DFT results

Task: estimate the r²SCAN+rVV10 result for C<sub>12</sub>H<sub>22</sub>BN in P2<sub>1</sub>.
Answer: formation energy -0.13 eV per atom